* Y₃NiZn₂Al₃ (space group P6̄2m), under uniaxial strain of +2% in the [0001] direction: GGA-PBEsol electronic density of states near the Fermi level (within about 0.2 eV) 0.731 states/eV per atom, σ_uniaxial (tensile > 0) 0.492 GPa